We ran DD-RSH-CAM on Er on C's site in 4H-SiC (on the 2a site with 4 Si neighbours at a mean 1.89 Å) and found that its distance from the Er atom to its nearest neighbour, C (charge +5) is 2.47 Å, its displacement of the Er atom from the lattice site (charge +5) is 1.02 Å, its distance from the Er atom to its nearest neighbour, C (charge +4) is 2.46 Å, its displacement of the Er atom from the lattice site (charge +4) is 1.02 Å, its distance from the Er atom to its nearest neighbour, Si (charge +3) is 2.35 Å and its displacement of the Er atom from the lattice site (charge +3) is 1.02 Å.